DFT results

We ran DFT-PBE on a neutral Ge monovacancy (V_Ge) (site 3 of 5) in ordered Si0.5Ge2.5N4 [Pm] (28-atom supercell) and found that its net magnetic moment of the simulation cell (spin only) is 4 μ_B and its maximum site-projected spin moment is 1.147 μ_B. We ran DFT-PBE on Tl3AsSe3 [R3m] and found that its E_form is -0.32 eV atom⁻¹. We ran DFT-PBEsol on a Cl-for-O substitution (Cl_O) in ThO2 [I4/mmm] (-2% (001) epitaxial strain, dopant fraction 1/16) and found that its lattice parameter a is 3.854 Å, its c lattice constant is 5.764 Å, its average of the 4 shortest interatomic distances from the doping site is 2.559 Å and its relative change in mean atomic volume is 2.385 %. When a neutral native C interstitial (C_i) in Hf4CN3 [I4/mmm] (32-atom cell, chemical potentials of the pure elements) is calculated with DFT-PBEsol, the E_f is 4.82 eV.